First-principles data

Si(CH3)(OH)2–OSiH3 + HCl (aqueous Si–O cleavage, low-k organosilicate cluster model) (3 further explicit waters, etchant at 1 mol/L, its parts already together, associative path) was studied in B3LYP-D4/C-PCM (remark: this method missed its lab check), where its Gibbs free energy rise ΔG (25 °C, between the two barrier-defining points of ωB97M-V) equals 93.2 kJ/mol.

Within scalar-relativistic ωB97M-V, a pair of neutral Ti and Ga atoms in vacuum (lowest electronic state found, relative to the separate atoms) (remark: not checked against measurements) is found to have a V(r = 2 Å) of 0.818 eV and a V(r = 2.2 Å) of -0.243 eV.